* I3 Na1 Sr1 (space group R-3): diffusion Monte Carlo on cohesion (with LDA's fixed nodes) DMC cohesive energy 3.14 eV per atom